Simulation summary

With DFT-r2SCAN, we obtain for cubic LaRhF6 (Fm-3m) a DOS effective mass m_d* of the conduction band of 7.7 m_0, a N_c at 300 K of 5.3e+20 per cm³, an energy of the next conduction band above the lowest one of 0.00 eV, a hole eff. mass of 8.6 m_0, a m*_DOS,h of 29 m_0 and a N_v at 300 K of 3.9e+21 per cm³.